formula & space group & case & theory & remark & result \\
\hline
AlNF & C2/m & on the lattice of InNF & optB86b-vdW & - & hole effective mass m$_h$* harmonically averaged over directions 0.899 m₀ \\
C$_8$H$_8$N$_2$Se$_2$ & C2/c, #15 & at 3 GPa & r2SCAN+rVV10 & doubtful & hole effective mass m$_h$* harmonically averaged over directions 2.094 m₀ \\
C$_{22}$H$_2$F$_{10}$O$_2$S$_3$ & P$\bar{1}$, #2 & - & r2SCAN+D3(BJ) & doubtful & hole effective mass m$_h$* harmonically averaged over directions 5.393 m₀ \\
Be$_2$SrNa$_2$F$_8$ & R$\bar{3}$m, #166 & +2.4% shear deformation between [11$\bar{2}$0] and [1$\bar{1}$00] & HSE06 & doubtful & hole effective mass m$_h$* harmonically averaged over directions 5.017 m₀ \\
C10H6Se2 & P-1 & - & r2SCAN+D3(BJ) & - & hole effective mass m$_h$* harmonically averaged over directions 2.097 m₀ \\
BiInSe$_2$ & R3m, #160 & uniaxial strain ∥ [1$\bar{1}$00]: +1% & r2SCAN+rVV10 & - & hole effective mass m$_h$* harmonically averaged over directions 0.239 m₀; strain-induced change in total energy 0.374 meV per atom; uniaxial normal stress (compression negative) 0.413 GPa \\
C7H8S & P21 & - & rMS-RPBEl & - & hole effective mass m$_h$* harmonically averaged over directions 6.660 m₀ \\
LaTaO4 & Pbca & +2.4% biaxial strain in the (001) plane & r²SCAN & - & hole effective mass m$_h$* harmonically averaged over directions 0.945 m₀; strain-induced change in total energy 14.19 meV per atom; average in-plane stress (tensile positive) 6.436 GPa \\
wurtzite boron monophosphide & P6$_3$mc, #186 & +6.75% shear deformation between [1$\bar{1}$00] and [11$\bar{2}$0] & rSCAN & - & hole effective mass m$_h$* harmonically averaged over directions 0.340 m₀; strain-induced change in total energy 30.85 meV per atom; stress in shear 12.58 GPa \\
HfLaPO$_6$ & P312, #149 & with the lattice vectors of LaHfSbO$_6$ & PBEsol & - & hole effective mass m$_h$* harmonically averaged over directions 3.703 m₀; G$_{VRH}$ 42.17 GPa; polycrystalline Young's modulus (Hill) 108.3 GPa; C11 192.6 GPa; C12 88.47 GPa \\
Sc$_3$YO$_6$ & R$\bar{3}$, #148 & - & LAK & doubtful & hole effective mass m$_h$* harmonically averaged over directions 1.784 m₀ \\
LiYBaTe$_3$ & P2$_1$/m, #11 & with the lattice vectors of BaYLiSe$_3$ & LAK & - & hole effective mass m$_h$* harmonically averaged over directions 0.491 m₀ \\
carbon dioxide & Pbcn, #60 & - & LDA & - & hole effective mass m$_h$* harmonically averaged over directions 2.411 m₀ \\
Mn$_3$HgSe$_3$Te & P3m1, #156 & - & r²SCAN & not the ground state & hole effective mass m$_h$* harmonically averaged over directions 0.200 m₀; max. atomic spin moment m$_s$ 4.568 μB \\
Al$_7$As$_4$Sb$_3$ & R3, #146 & uniaxial strain ∥ [0001]: +1.6% & LDA & - & hole effective mass m$_h$* harmonically averaged over directions 0.204 m₀ \\
CCl3F3Si & C2/m & - & r2SCAN+D4 & doubtful & hole effective mass m$_h$* harmonically averaged over directions 2.705 m₀ \\